Simulation summary

monoclinic ScAl3N4(010) [wurtzite (11-20)] deposited on rhombohedral MoS2(0001) | r²SCAN+rVV10 | W_sep 0.44 J/m² | smallest cross-interface atomic separation 2.85 angstrom | interfacial dipole -0.28 eV
a-Mg0.6Si0.4O1.2N0.13/4H-SiC stack | r2SCAN (remark: a learned potential made the glass) | insulator mass density ρ 2.725 g/cm³ | electronic dielectric constant of the gate insulator 2.646
Zn0.875Mg0.125Se/Hg0.3125Zn0.6875S0.125Se0.875 on GaAs(001) | HSE06 + spin-orbit coupling | conduction band offset ΔE_c (positive if lower in Zn0.875Mg0.125Se) -0.769 eV | valence band offset ΔE_v (positive if lower in Hg0.3125Zn0.6875S0.125Se0.875) -0.319 eV | computed E_g(Zn0.875Mg0.125Se) 2.418 eV | computed E_g(Hg0.3125Zn0.6875S0.125Se0.875) 1.330 eV
Pt(111) on HfO2(100) (polar orthorhombic hafnia structure) | r²SCAN+rVV10 (remark: this method failed a lab check: a work of adhesion's change between two substrates) | W_sep 1.42 J/m² | adhesion work (no more than twice the surface energy of the metal) 1.42 J/m² | contact angle (CA) 109 °
Os(0001) on ZrSiO4(100) (zircon type) | r²SCAN+rVV10 | interlayer distance at the interface 2.01 angstrom
crystalline Ti3Al on amorphous Al2O3 with 4.5 O/nm² between them | r2SCAN (remark: a learned potential made the glass) | work function of the metal surface exposed by separating the interface 4.171 eV | ideal work of separation with unrelaxed surfaces 2.626 J/m²
TiO2(101) (I4_1/amd) grown on hexagonal BaTiSi3O9(11-20) | r²SCAN+rVV10 with HSE06 band edges | valence band offset ΔE_v (positive if lower in BaTiSi3O9) 0.70 eV | conduction band offset ΔE_c (positive if lower in BaTiSi3O9) -0.78 eV
a-Si0.9La0.1O1.19N0.51/GaN stack | dielectric-dependent PBE0 (remark: a learned potential made the glass) | computed dielectric film band gap (E_g) 6.538 eV
R-3m Sr3V2O8(01-12) on R-3m KLaO2(10-14) | r²SCAN+rVV10 with HSE06 band edges | valence band offset ΔE_v (positive if lower in KLaO2) -2.11 eV | conduction band offset ΔE_c (positive if lower in KLaO2) -2.01 eV
Ni3Si/a-ZrO2 | r²SCAN with HSE06 band edges (remark: a learned potential made the glass; doubtful) | Schottky barrier to the valence band 3.491 eV
Al(111) on Sc-terminated ScB2(0001) (aluminium diboride type) | r²SCAN+rVV10 | W_sep 2.74 J/m² | adhesion work (no more than twice the surface energy of the metal) 2.06 J/m² | contact angle (CA) 0 ° | interlayer distance at the interface 2.46 angstrom
Al0.75Ga0.25Sb/Al0.5625Ga0.4375Sb on GaSb(001) | HSE06 + spin-orbit coupling | conduction band offset ΔE_c (positive if lower in Al0.75Ga0.25Sb) -0.036 eV | valence band offset ΔE_v (positive if lower in Al0.5625Ga0.4375Sb) -0.082 eV | computed E_g(Al0.75Ga0.25Sb) 1.350 eV | computed E_g(Al0.5625Ga0.4375Sb) 1.232 eV
tetragonal TiH2(101) deposited on hexagonal MgTe(11-20) | r²SCAN+rVV10 | smallest cross-interface atomic separation 2.00 angstrom | interfacial dipole -0.13 eV
a-Ga0.9Zr0.1O1.55/WS2 monolayer stack | r2SCAN (remark: a learned potential made the glass; this method failed its lab check) | insulator mass density ρ 5.057 g/cm³ | electronic dielectric constant of the gate insulator 3.526
CaSi on top of Si(110) | r²SCAN with HSE06 band edges | Schottky barrier to the conduction band 0.53 eV | Schottky barrier to the valence band 0.59 eV
cubic ZrMo2(100) deposited on TaN(10-11) (P-62m) | r²SCAN+rVV10 | W_sep 4.10 J/m² | smallest cross-interface atomic separation 2.04 angstrom | junction contact potential -0.53 eV